First-principles data

(111) face of bare copper, ordered monolayer of the carboxylic acid C7H5F9O2 (R-COOH → RCOO* + ½ H2, R = 1H,1H,2H,2H-perfluorohexyl), molecules packed at 3.64 per nm², 2 to a cell
functional: rev-vdW-DF2
remark: this kind of calculation missed its lab check
monolayer thickness (from the uncoated surface's top atom to the molecules', not counting H): 10.5 Å